First-principles data

With optB86b-vdW, we obtain for a sheet of ordered CoI1.5Cl0.5 (remark: doubtful: it includes the strain energy of another functional's geometry) an energy of mixing from CoCl2 and CoI2 as such sheets of 25.00 meV/atom.